Calculated properties

Q: What does r2SCAN give for Se (Pm-3m) (at a pressure of 1.5 GPa)?
A: The calculated band gap is 0.00 eV.
As measured, Se (P3121) at ambient pressure has a band gap of 1.74 eV.

Q: What does r2SCAN give for BaGe<sub>2</sub>Te<sub>3</sub> (P-3m1)?
A: The calculated band gap is 1.07 eV.

Q: What does rev-vdW-DF2 give for PtAgBr<sub>6</sub> (C2/m)?
A: The calculated band gap is 0.00 eV.

Q: What does PBEsol give for CaGeTe2 (P4/mmm) (remark: doubtful)?
A: The calculated band gap is 0.69 eV.